Calculated properties

indium gallium oxide (amorphous, 1 In per 2 Ga), O atom (bonded to 1 In and 2 Ga; to 2 In and 2 Ga without the defect; 3.95 Å from the defect) at interstitial H (charge -1; as H on metal; nearest metals In at 1.8 Å, In at 2.0 Å, Ga at 2.7 Å, Ga at 2.9 Å and Ga at 3.0 Å)
functional: r²SCAN
remark: not checked against measurements; a learned potential made the glass; usually not the lowest form at this charge; without the cell's charged background, about 0.2 eV higher per unit of positive charge; with the core hole its sign may differ
initial-state O 1s binding energy relative to the average for oxygen in the defect-free film: -0.10 eV
initial-state O 1s core-level shift (CLS) from the same atom's binding energy in the pristine structure: -0.09 eV

2H-aluminium nitride, beryllium atom occupying an aluminum lattice site next to a beryllium atom occupying an aluminum lattice site, in its lowest form at each charge
functional: HSE
remark: the pair may not be bound; not checked against measurements
shift of the defect formation energy on -1.5% hydrostatic volume change, q = -2, Fermi level pinned at the valence band maximum: -155 meV
shift of the defect formation energy on +1.5% hydrostatic volume change, q = -2, Fermi level pinned at the valence band maximum: 138 meV
E_form(ε_biax = -2%) − E_form(ε_biax = 0), (001) plane, q = -2, EF = EV: 51 meV
E_form(ε_biax = +2%) − E_form(ε_biax = 0), (001) plane, q = -2, EF = EV: -164 meV
change in defect formation energy at -1% strain under uniaxial stress along [100] for charge state -2, most favorable orientation, Fermi level at the VBM: 20 meV
change in defect formation energy at +1% strain under uniaxial stress along [100] for charge state -2, most favorable orientation, Fermi level at the VBM: -35 meV

ordered Hf0.5Zr0.5O2 (Pc, No. 7), oxygen vacancy next to the hydrogen interstitial, on the O site with 2 Hf + 2 Zr neighbours at a mean 2.19 Å, net spin 1 μB at charge 0 and 0 μB at charge -1, in a metastable form at charge 0
functional: HSE
remark: one charge is never the lowest (negative U); such energies were too low in their lab check
optical ionization energy (vertical) for electron detrapping from charge -1: 1.94 eV

zinc-blende carborundum, calcium atom occupying a carbon lattice site, charge +2, Ca relaxed off the site, no free-carrier scattering, 1e20 defects/cm³
functional: PBEsol (partly with r²SCAN force constants) + T-matrix and Boltzmann transport
remark: the same calculation in r2SCAN missed its lab check on dopants that give free carriers; may not be converged in the phonon mesh; from a small supercell, whose images affect the defect strongly
LTC at 300 K with the defect modelled solely by its mass difference ΔM: 322 W/(m·K)